Calculated properties

Within PBEsol, Ta at the vanadium position in VMo2S4 (P-1, no. 2) (1 out of 4) is found to have a substitution energy E_sub of 0.51 eV.
Within r2SCAN, a neutral Rh-on-Ge antisite defect (site 1 of 4) in RhPd3Ge4 (Pm, no. 6) (32-site supercell) is found to have an average nearest-neighbor outward relaxation at the defect site of 0.123 angstrom and a greatest distance moved by any host atom of 0.292 angstrom.